Calculated properties

r2SCAN+rVV10 gives a shorted capacitor of polar (Pca21) Hf0.5Zr0.5O2 (001) between Mo(110) electrodes (8 cation planes thick, ordered alloy, bcc Mo strained to fit the film, single domain, polarization counted from cubic fluorite, with In in place of all the outermost cations and 1/2 O removed for each outermost cation at its top interface, at the top electrode) (remark: this method missed its lab check; an interface reacted; includes any change in the interface's bonding) a ΔΦB for electrons (P away from electrode − P toward electrode) of 1.05 eV and a λ_eff of 0.109 angstrom.